Calculated properties

At the optB88-vdW//r²SCAN+rVV10 level, the reaction MoOF4 → MoOF3* + F* (opening one of the surface's Si-O bonds) on amorphous SiO2 film surface with an areal OH density of 4.1/nm² (slab cell with a surface area of 1.45 nm²) (remark: r2SCAN+rVV10 missed its lab check on barriers; one patch of a glass that a learned potential made; the slab has a lower form) shows an activation barrier relative to the adsorbed state of 0.75 eV and a transition-state level, with the zero of energy at the separated reactants of -0.23 eV.

According to r²SCAN+rVV10, the reaction SiMe3(NMe2) → SiMe3* + NMe2* (dissociative adsorption) on clean Pt(111) (lateral cell area of 1.07 nm²) (remark: this method missed its lab check on barriers; its electronic state is in doubt) has an Ea from the adsorbed state of 0.98 eV, a ΔE‡ measured from the infinitely separated reactants of -0.57 eV, a reverse barrier height Eb,rev of 0.80 eV and an Ea,overall (largest energy increase from any state to a later one) of 0.98 eV.